Calculated properties

tetragonal CuV2Zn (P4mm)
functional: PET-MAD-S 1.6 (machine-learned potential)
bulk modulus: 145 GPa

trigonal Mg2S3Te3Zn4 (P3m1)
functional: PET-OMAD-S (machine-learned potential)
bulk modulus: 52 GPa

rhombohedral InSbTe2 (R-3m)
functional: PET-OMAD-S (machine-learned potential)
bulk modulus: 34 GPa

rhombohedral Br6Cu2Te (R-3)
functional: optPBE-vdW
bulk modulus: 15 GPa